First-principles data

Compound & System & Functional & Remark & Result \\
\hline
CN adsorbed on Hf/N-terminated HfN(100) & 1.03 nm² surface supercell & rev-vdW-DF2 & not checked against measurements & mean formation energy per adsorbate (1.0 per nm², against CH4(g), NH3(g) and H2(g)) 1.36 eV; mean formation energy per adsorbate (2.9 per nm², against CH4(g), NH3(g) and H2(g)) 1.44 eV; mean formation energy per adsorbate (3.9 per nm², against CH4(g), NH3(g) and H2(g)) 1.47 eV; mean formation energy per adsorbate (4.9 per nm², against CH4(g), NH3(g) and H2(g)) 1.53 eV; mean formation energy per adsorbate (5.8 per nm², against CH4(g), NH3(g) and H2(g)) 1.61 eV; mean formation energy per adsorbate (6.8 per nm², against CH4(g), NH3(g) and H2(g)) 1.74 eV \\
CCHC(O)CHCCHC on the (0001) surface of ruthenium & - & r2SCAN+rVV10//rev-vdW-DF2 & the same calculation in rev-vdW-DF2 missed its lab check & formation energy (against CH4(g), H2O(g) and H2(g)) 7.28 eV \\